DFT results

DFT-PBEsol gives a 2D form of AsGaSe2Te (remark: doubtful) a work function of 5.26 eV.

HSE06@PBE predicts that orthorhombic SnSiO4 (Cmmm) (+2% biaxial strain in the (001) plane, other dimensions held) has a calculated smallest direct gap of 3.535 eV.